DFT results

Ni(CO)$_4$ adsorbate on Ni(111) by detailed balance with unit sticking on RPBE//rev-vdW-DF2 (remark: the same calculation in rev-vdW-DF2 missed its lab check on binding energies; some starts fell apart, so it may be short-lived) -> lg(k$_{des}$/s⁻¹) at T = 200 °C 5.5, lg(k$_{des}$/s⁻¹) at T = 300 °C 7.5, lg(k$_{des}$/s⁻¹) at T = 400 °C 8.9
Rh(EtCp)(CO)2 adsorbed on Rh(111) by detailed balance with unit sticking on rev-vdW-DF2 (remark: this method missed its lab check on binding energies) -> lg(k$_{des}$/s⁻¹) at T = 200 °C -16.7, lg(k$_{des}$/s⁻¹) at T = 300 °C -10.5, lg(k$_{des}$/s⁻¹) at T = 400 °C -6.3
HCl adsorbed on the Si-terminated TaSi$_2$(10-12) surface by detailed balance with unit sticking on optB88-vdW//rev-vdW-DF2 (remark: the same calculation in rev-vdW-DF2 missed its lab check on binding energies) -> lg(k$_{des}$/s⁻¹) at T = 200 °C 11.3, lg(k$_{des}$/s⁻¹) at T = 300 °C 11.7, lg(k$_{des}$/s⁻¹) at T = 400 °C 12.0
AlF3 adsorbed on Al/Ni-terminated NiAl(110) by detailed balance with unit sticking on RPBE//rev-vdW-DF2 (remark: the same calculation in rev-vdW-DF2 missed its lab check on binding energies) -> lg(k$_{des}$/s⁻¹) at T = 200 °C 4.6, lg(k$_{des}$/s⁻¹) at T = 300 °C 6.7, lg(k$_{des}$/s⁻¹) at T = 400 °C 8.1
SiBrI$_3$ on Si-terminated tetragonal WSi$_2$(112) by detailed balance with unit sticking on optB88-vdW//rev-vdW-DF2 (remark: the same calculation in rev-vdW-DF2 missed its lab check on binding energies; an adsorbate has partly split; some starts fell apart, so it may be short-lived) -> lg(k$_{des}$/s⁻¹) at T = 200 °C -6.4, lg(k$_{des}$/s⁻¹) at T = 300 °C -2.5, lg(k$_{des}$/s⁻¹) at T = 400 °C 0.2
Al(N(CH3)2)2(Me-amd) adsorbed on Al-terminated θ-CuAl2(001), Me-amd: N,N'-dimethylacetamidinate by detailed balance with unit sticking on rev-vdW-DF2 (remark: this method missed its lab check on binding energies) -> lg(k$_{des}$/s⁻¹) at T = 200 °C -2.7, lg(k$_{des}$/s⁻¹) at T = 300 °C 2.0, lg(k$_{des}$/s⁻¹) at T = 400 °C 5.2
Al(CH3CH(CH2)CH3)2Cp(ads) on aluminum/scandium-terminated Al3Sc(111) by detailed balance with unit sticking on r²SCAN+rVV10//rev-vdW-DF2 (remark: the same calculation in rev-vdW-DF2 missed its lab check on binding energies) -> lg(k$_{des}$/s⁻¹) at T = 200 °C 2.8, lg(k$_{des}$/s⁻¹) at T = 300 °C 5.7, lg(k$_{des}$/s⁻¹) at T = 400 °C 7.7
NO adsorbed on Mo(321) by detailed balance with unit sticking on optB88-vdW//rev-vdW-DF2 (remark: the same calculation in rev-vdW-DF2 missed its lab check on binding energies; some starts fell apart, so it may be short-lived) -> lg(k$_{des}$/s⁻¹) at T = 200 °C -20.7, lg(k$_{des}$/s⁻¹) at T = 300 °C -14.1, lg(k$_{des}$/s⁻¹) at T = 400 °C -9.6
BH2N(C(CH3)(NCH(CH3)2))(CH(CH3)2) adsorbed on Cu(111) by detailed balance with unit sticking on optB88-vdW//rev-vdW-DF2 (remark: the same calculation in rev-vdW-DF2 missed its lab check on binding energies) -> lg(k$_{des}$/s⁻¹) at T = 200 °C 8.2, lg(k$_{des}$/s⁻¹) at T = 300 °C 10.2, lg(k$_{des}$/s⁻¹) at T = 400 °C 11.6
SiI2 adsorbed on Si-terminated IrSi(011) (axes b < a < c) by detailed balance with unit sticking on RPBE//rev-vdW-DF2 (remark: the same calculation in rev-vdW-DF2 missed its lab check on binding energies) -> lg(k$_{des}$/s⁻¹) at T = 200 °C -6.5, lg(k$_{des}$/s⁻¹) at T = 300 °C -2.3, lg(k$_{des}$/s⁻¹) at T = 400 °C 0.6
SiF$_2$ on Si-terminated tetragonal MoSi$_2$(112) by detailed balance with unit sticking on rev-vdW-DF2 (remark: this method missed its lab check on binding energies) -> lg(k$_{des}$/s⁻¹) at T = 200 °C -1.0, lg(k$_{des}$/s⁻¹) at T = 300 °C 2.1, lg(k$_{des}$/s⁻¹) at T = 400 °C 4.2
SiCl$_4$ adsorbed on the Si-terminated Mo$_3$Si(110) surface by detailed balance with unit sticking on rev-vdW-DF2 (remark: this method missed its lab check on binding energies) -> lg(k$_{des}$/s⁻¹) at T = 200 °C 11.7, lg(k$_{des}$/s⁻¹) at T = 300 °C 12.3, lg(k$_{des}$/s⁻¹) at T = 400 °C 12.7
AlHF$_2$ adsorbate on Ir(111) by detailed balance with unit sticking on RPBE//rev-vdW-DF2 (remark: the same calculation in rev-vdW-DF2 missed its lab check on binding energies; a bond is so stretched that an adsorbate may be little more than its pieces) -> lg(k$_{des}$/s⁻¹) at T = 200 °C -3.4, lg(k$_{des}$/s⁻¹) at T = 300 °C 0.1, lg(k$_{des}$/s⁻¹) at T = 400 °C 2.4
adsorbed CH$_3$CH(CH$_3$)NCHCHNC(CH$_2$)CH$_3$ on Al/Co-terminated CoAl(110) by detailed balance with unit sticking on r²SCAN+rVV10//rev-vdW-DF2 (remark: the same calculation in rev-vdW-DF2 missed its lab check on binding energies; the slab's lower magnetic state isn't used) -> lg(k$_{des}$/s⁻¹) at T = 200 °C -26.2, lg(k$_{des}$/s⁻¹) at T = 300 °C -17.9, lg(k$_{des}$/s⁻¹) at T = 400 °C -12.1
C2H2 adsorbed on Ni/Si-terminated NiSi(010) (axes b < a < c) by detailed balance with unit sticking on r²SCAN+rVV10//rev-vdW-DF2 (remark: the same calculation in rev-vdW-DF2 missed its lab check on binding energies) -> lg(k$_{des}$/s⁻¹) at T = 200 °C -15.3, lg(k$_{des}$/s⁻¹) at T = 300 °C -9.6, lg(k$_{des}$/s⁻¹) at T = 400 °C -5.7
adsorbed CH$_3$C(CH$_2$)CH$_3$ on Al/Rh-terminated RhAl(110) by detailed balance with unit sticking on optB88-vdW//rev-vdW-DF2 (remark: the same calculation in rev-vdW-DF2 missed its lab check on binding energies) -> lg(k$_{des}$/s⁻¹) at T = 200 °C 8.4, lg(k$_{des}$/s⁻¹) at T = 300 °C 10.0, lg(k$_{des}$/s⁻¹) at T = 400 °C 11.0